[r2SCAN+rVV10] unsupported 6-cation-layer HfO2 (100) slab cleaved from the monoclinic P21/c phase, 2×1 cell, bare (remark: not checked against measurements): surface stress f along the 10.37 Å cell axis (f > 0 for tension) = 0.73 N/m, surface stress f⊥ (perpendicular to the 10.37 Å cell edge, positive for tension) = -0.35 N/m, magnitude of the shear component of the surface stress along the 10.37 Å axis = 0.01 N/m